Simulation summary

Calculations on orthorhombic KTiSiO4F (Pna2_1) with r²SCAN yield a modulus of rigidity (G) of 52 GPa and a tensile modulus of 128 GPa.